Simulation summary

SevenNet-l3i5 (machine-learned potential) predicts that Zn2TaNb3Ge4Sb2 (I4mm, No. 107) has a lowest optical phonon at the zone centre (negative if imaginary) of 40.20 cm⁻¹.

r²SCAN predicts that an atomically thin sheet of zinc iodide has a lowest optical phonon at the zone centre (negative if imaginary) of 47.30 cm⁻¹.

DFT-LDA gives tetragonal rutile tin dioxide (uniaxially strained by +1.5% along [001]) a lowest optical phonon at the zone centre (negative if imaginary) of 102.1 cm⁻¹.

PET-MAD-S 1.6 (machine-learned potential) gives YAl3Sb4 (Pmm2, No. 25) a lowest optical phonon at the zone centre (negative if imaginary) of -137.1 cm⁻¹.

SevenNet-l3i5 (machine-learned potential) predicts that In5PAs3Sb (R3m, No. 160) has a lowest optical phonon at the zone centre (negative if imaginary) of 27.17 cm⁻¹.

PET-OMat-S+D3(BJ) (machine-learned potential) predicts that magnesium arsenide (Pn-3m, No. 224) has a lowest optical phonon at the zone centre (negative if imaginary) of -61.46 cm⁻¹.

GGA-PBEsol gives Co2OS (P-6m2, No. 187) (at 10 gigapascals) a lowest optical phonon at the zone centre (negative if imaginary) of 170.3 cm⁻¹.

PET-OMat-S (machine-learned potential) predicts that MnCoPt3Ni3 (P-4m2, No. 115) has a lowest optical phonon at the zone centre (negative if imaginary) of 86.30 cm⁻¹.

SevenNet-0 (machine-learned potential) gives VPt2NiSi2 (Pmc2_1, No. 26) a lowest optical phonon at the zone centre (negative if imaginary) of -39.74 cm⁻¹.

GGA-PBE gives Pb3NSb (Pm-3m, No. 221) a lowest optical phonon at the zone centre (negative if imaginary) of -213.6 cm⁻¹.

r²SCAN predicts that aluminum nitride (P-6m2, No. 187) (at 3 gigapascals) has a lowest optical phonon at the zone centre (negative if imaginary) of 318.9 cm⁻¹ and a mean electronic relative permittivity of 5.450. As measured, AlN (P63mc) at ambient pressure has an electronic permittivity of 4.6.

GFN1-xTB (tight binding) predicts that W2S3Se (P-3m1, No. 164) (under biaxial strain of +2.4% in the (0001) plane, other dimensions fixed) has a lowest optical phonon at the zone centre (negative if imaginary) of 14.04 cm⁻¹.

SevenNet-l3i5 (machine-learned potential) predicts that PdCoGaAl (P4mm, No. 99) has a lowest optical phonon at the zone centre (negative if imaginary) of 66.84 cm⁻¹.

SevenNet-0 (machine-learned potential) gives AlB2-type titanium diboride a lowest optical phonon at the zone centre (negative if imaginary) of 349.8 cm⁻¹.

GGA-PBEsol predicts that hexagonal diamond (carbon) (-2% isotropic strain within the (0001) plane) (remark: doubtful) has a lowest optical phonon at the zone centre (negative if imaginary) of 537.3 cm⁻¹.

r2SCAN+rVV10 predicts that Ga2TeSe (P6_3mc, No. 186) (+3% isotropic strain within the (0001) plane) has a lowest optical phonon at the zone centre (negative if imaginary) of 17.60 cm⁻¹.

r²SCAN predicts that SrCu2O3 (Cmmm) has a lowest optical phonon at the zone centre (negative if imaginary) of 121.2 cm⁻¹.

GGA-PBEsol predicts that CsAg2In2As3 (P-4m2, No. 115) (-0.75% isotropic strain within the (001) plane) has a lowest optical phonon at the zone centre (negative if imaginary) of -57.73 cm⁻¹.

WC gives hcp Ru (P63/mmc) a lowest optical phonon at the zone centre (negative if imaginary) of 195.1 cm⁻¹.

PET-OMat-S (machine-learned potential) predicts that CaAuAs (P63/mmc) (-1% biaxial strain in the (10-10) plane) has a lowest optical phonon at the zone centre (negative if imaginary) of -30.58 cm⁻¹.

PET-OMat-S (machine-learned potential) gives Ni4ZnPb (P-6m2) a lowest optical phonon at the zone centre (negative if imaginary) of -67.99 cm⁻¹.

PET-OMat-S (machine-learned potential) predicts that Y2MnFeO6 (P-6m2, No. 187) (remark: not the ground state) has a lowest optical phonon at the zone centre (negative if imaginary) of 79.32 cm⁻¹.

SevenNet-l3i5 (machine-learned potential) gives CaZn2O3 (C2, No. 5) a lowest optical phonon at the zone centre (negative if imaginary) of 105.9 cm⁻¹.

r²SCAN predicts that SrAg2ZrS4 (Cmm2, No. 35) has a lowest optical phonon at the zone centre (negative if imaginary) of 39.55 cm⁻¹.

MACE-MPA-0 (machine-learned potential) gives lithium magnesium borate (C2/c, No. 15) a lowest optical phonon at the zone centre (negative if imaginary) of -107.9 cm⁻¹.

r²SCAN predicts that AgAl (Pmmn, No. 59) has a lowest optical phonon at the zone centre (negative if imaginary) of 98.92 cm⁻¹.

PET-OMat-S (machine-learned potential) predicts that L10 PtZn (P4/mmm, No. 123) (+1% isotropic strain within the (001) plane) has a lowest optical phonon at the zone centre (negative if imaginary) of 152.2 cm⁻¹.

SevenNet-l3i5 (machine-learned potential) gives Ga5P3As2 (R3m, No. 160) a lowest optical phonon at the zone centre (negative if imaginary) of 45.33 cm⁻¹.

GFN1-xTB (tight binding) predicts that In4BP5 (Cm, No. 8) has a lowest optical phonon at the zone centre (negative if imaginary) of -168.2 cm⁻¹.

GGA-PBEsol predicts that Sc2O3 (R-3c) (-1% uniaxial strain along [1-100]) has a lowest optical phonon at the zone centre (negative if imaginary) of 204.4 cm⁻¹.

PET-OMat-S (machine-learned potential) predicts that IrNi2Cu2 (I4/mmm, No. 139) has a lowest optical phonon at the zone centre (negative if imaginary) of 83.76 cm⁻¹.

GFN1-xTB (tight binding) gives LiTi3S6 (P-3m1, No. 164) (remark: doubtful: it relaxed to a cell whose proportions differ from the given one's by over 8%) a lowest optical phonon at the zone centre (negative if imaginary) of 17.86 cm⁻¹.